First-principles data

Q: What does revPBE give for a neutral Sn vacancy defect (3-fold site) in Sn<sub>2</sub>GeSTe<sub>2</sub> (space group P3m1) (24-atom cell, from the pure elements) (remark: doubtful: it includes the strain energy of another functional's geometry)?
A: The defect formation enthalpy ΔH<sub>f</sub> is 0.69 eV.

Task: estimate the DFT (PBEsol) result for MgGeSi<sub>2</sub>N<sub>4</sub> (space group I-4) (remark: doubtful: it includes the strain energy of another functional's geometry).
Answer: formation energy -0.70 eV per atom

Q: What does r2SCAN meta-GGA give for Mg2CdZnS2O2 (space group Pm)?
A: The electron effective mass is 0.24 m_0.

Q: What does DFT-LDA give for a neutral La vacancy defect in KLaTi<sub>2</sub>O<sub>6</sub> (space group P4/mmm) (40-atom cell, from the pure elements)?
A: The defect formation enthalpy ΔH<sub>f</sub> is 13.35 eV.

Q: What does r2SCAN meta-GGA give for WNbO<sub>4</sub> (space group Cmmm)?
A: The near-Fermi-level density of states (DOS, window half-width ≈ 0.2 eV) is 0.478 states/eV per atom.

Task: estimate the DFT-LDA result for a (10-10)-oriented hexagonal Pd<sub>2</sub>Ge surface (space group P-62m) (17.3 Å film).
Answer: surface energy σ 1.73 J/m²

Task: estimate the r2SCAN meta-GGA result for a substitutional As impurity at the Te site (site 1 of 3) in a sheet of Hf<sub>2</sub>ZrSe<sub>3</sub>Te<sub>3</sub> (16.7% As).
Answer: near-Fermi-level density of states (DOS, window half-width ≈ 0.4 eV) 0.154 states/eV per atom

Task: estimate the r2SCAN meta-GGA result for a neutral Si vacancy defect (next to 4 Si) in Si<sub>5</sub>C<sub>3</sub> (space group P-43m) (32-atom cell).
Answer: computed highest occupied to lowest unoccupied eigenvalue gap 0.000 eV

Task: estimate the r2SCAN+rVV10 result for a neutral Li interstitial in Rh2O3(II)-type diindium trioxide (40-atom cell).
Answer: computed maximum bandgap in the neighbourhood of the Fermi energy 1.532 eV and computed highest occupied to lowest unoccupied eigenvalue gap 0.000 eV
Experiment gives undoped In2O3 (Ia-3) a band gap of 2.8 eV (indirect).

Task: estimate the DFT (PBEsol) result for a (11-20)-oriented ordered In<sub>0.6</sub>Ga<sub>0.2</sub>Al<sub>0.2</sub>As surface (space group R3m) (4.2 Å film).
Answer: electron affinity 3.69 eV

Task: estimate the LAK result for the (110) surface of alpha-SnS (space group Pnma) (7.6 Å film).
Answer: IP 5.28 eV
In the lab, SnS (Pnma) shows an ionisation energy of 4.71 eV (single crystal, 300 K, XPS).

Q: What does SevenNet-0 (machine-learned potential) give for YSc<sub>2</sub>N<sub>3</sub> (space group P-3m1)?
A: The bulk modulus K is 190 GPa.